Simulation summary

Formula & Symmetry & System & Functional & Remark & Result \\
\hline
monoclinic Hf3Zr3SiC2N3 & Cm & (010) face, d_slab = 5.0 Å & DFT-PBEsol & - & average distance from each atom to its closest neighbor 2.145 angstrom; vertical distance between the film's topmost and bottommost nuclei 3.375 angstrom; shortest interatomic contact 2.053 angstrom \\
rhombohedral Al4AsSb3 & R3m & (11-20) face, d_slab = 4.3 Å & DFT-r2SCAN & - & calculated lowest direct band-gap energy E_dir 2.044 eV \\
tetragonal LaIn6 & P4/nbm & - & DFT-r2SCAN & - & density of states N(E) averaged over approximately E_F ± 0.4 eV 0.235 states/eV per atom \\
monoclinic TiGeSi & C2/c & (010) face, d_slab = 8.4 Å & DFT-PBE & - & density of states N(E) averaged over approximately E_F ± 0.2 eV 0.574 states/eV per atom \\
tetragonal V2FePd & P4/mmm & - & DFT-PBE & - & E_f -0.17 eV per atom \\
PtNiCu6 & P4/mmm & Au substituting for Pt, 1 in 4 & DFT-PBEsol & doubtful: the average over energy may be far from the value at the Fermi level itself, and can even change the other way & density of states N(E) averaged over approximately E_F ± 0.4 eV 0.553 states/eV per atom \\
trigonal HgZnSeTe & P3m1 & neutral Se vacancy, 36-atom supercell, referenced to the pure elements & DFT-PBEsol & - & formation energy E_f 1.94 eV \\
orthorhombic TaNbAsP & Imm2 & (010) face, d_slab = 3.4 Å & DFT-PBE & - & ionization potential 4.85 eV \\